Simulation summary

Zn2Cr3O8(100) surface (C2/m, no. 12), 14.2 Å thick
functional: PBEsol
mean density of states in a window of roughly ±0.2 eV centred on E_F: 0.479 states/eV per atom
spin polarization around the Fermi energy: 100 %
largest on-site spin moment: 1.871 Bohr magnetons

ScPtIn2 (Cmcm), (001) surface, 11.4 Å film
functional: PBEsol
work function φ: 4.02 eV

SrNiSi2(11-20) surface (R3m, no. 160), 9.7 Å thick
functional: r2SCAN
work function φ: 3.31 eV

LaPtAuSi2(100) surface (P4/nmm, no. 129), 10.8 Å thick
functional: HSE06
theoretical band gap: 0.00 eV

Mo3N2 (R-3m, no. 166)
functional: SevenNet-0 (machine-learned potential)
cell volume per atom: 11.4 Å³/atom

Sc2AlNbO7(010) surface (Cm, no. 8), 13.3 Å thick
functional: HSEsol
electron affinity (EA): 1.95 eV

K3ScH5F (P1)
functional: PET-MAD-S 1.6 (machine-learned potential)
cell volume per atom: 17.6 Å³/atom

HfZr2Pt4Sb4 (I-42m, no. 121), neutral Sb monovacancy (V_Sb) (4-fold site), calculated in a cell of 33 atoms
functional: r2SCAN
average outward displacement of the defect's nearest neighbors: 0.062 Å
maximum atomic displacement in the host lattice: 0.111 Å

Cs2TaBr6 (Fm-3m), neutral Cs vacancy, 36-atom cell
functional: HSE06
mean density of states in a window of roughly ±0.4 eV centred on E_F: 0.723 states/eV per atom

SrS2 (strontium disulfide) (C2/c, no. 15), (010) facet, 6.7 Å thick
functional: r2SCAN+rVV10
electron affinity (EA): 2.62 eV

BaBiBO4 (barium bismuth oxyborate) (P-1, no. 2), neutral O monovacancy (V_O) (site 1 of 3), 28-site supercell, all Δμ = 0 relative to the elemental phases
functional: r2SCAN
formation energy: 5.83 eV

Sr2MgZn, (110)-oriented film, about 8 Å thick, with thallium in place of the outermost magnesium
functional: PBEsol
remark: doubtful
mean density of states in a window of roughly ±0.2 eV centred on E_F: 1.053 states/eV per atom